First-principles data

Formula  Case  Theory  Remark  per-cell infrared absorption intensity for light polarized normal to the surface [km/mol]
amorphous SiO2 with 4.1 OH/nm²  band of the Si-O stretch of OH bonded to Si (mixed with the motion of the slab's own bonds; bend of OH bonded to Si; the higher in wavenumber of 2 such; one mode per cell) at the reacting site after the step O-H* + O-SiH3* → (O)2SiH2* + H2 (earlier: SiH3(NiPr2) binds at O-H and loses NiPr2 as HNiPr2), cell area 1.5 nm²  rev-vdW-DF2  not checked against measurements; one small patch, and a learned potential made the glass; the product may have lower forms  9.4